Computed values

Formula, Space group, System, experiment, Functional, Remark, Calculated band gap [eV]
RuGa2, Fddd, -, band gap = 0.42 eV (thermal gap), CAM-B3LYP, -, 2.86
triclinic ordered InAl0.5Ga0.5BN3, "P1, #1", at a pressure of 3 GPa, -, r2SCAN, -, 2.05
ZnAl2SeTe3, P1, -0.75% uniaxial strain along [001], -, vdW-DF-C09, -, 1.69
hexagonal Ba5O18PbSr2Ta4, "P-6, #174", -, -, r²SCAN+rVV10, -, 3.94
rhombohedral La2MgO6Zr, "R3, #146", -, -, HSE06, -, 6.17
rhombohedral As2Ga7Sb5, "R3m, #160", at a pressure of 4 GPa, -, PBE0+SOC, -, 0.72
trigonal NiPSe, "P3m1, #156", cell parameters taken from NiPTe, -, rVV10, -, 0.00
orthorhombic AlMgZr2, "Pmmm, #47", -, -, HSE06, -, 0.00
monoclinic silver carbonate, -, -1.5% (010) biaxial strain, "unstrained Ag2CO3 (monoclinic, P21/m): band gap = 2.5 eV", HSE06, doubtful: it relaxed to a cell whose proportions differ from the given one's by over 8%, 1.97
tetragonal ordered Mg0.5Cd0.5S, "P-4m2, #115", -, -, WC+SOC, -, 1.92
monoclinic ordered AgSe0.25S0.75, "Pm, #6", -, -, r2SCAN, -, 0.00
tetragonal lithium zinc bromide, "P-42m, #111", -, -, HSE06, -, 4.98